DFT results

crystal & space group & system & method & remark & (2+/0) CTL above the VBM [eV] & (2+/0) CTL below the CBM [eV] \\
\hline
monoclinic BiCdS2Br & C2/m, #12 & missing sulfur atom (V_S), crystallographic site 4i, (x, y, z) = (0.36, 0, 0.95) & DD-RSH-CAM & further charges may be stable & 1.79 & 1.07 \\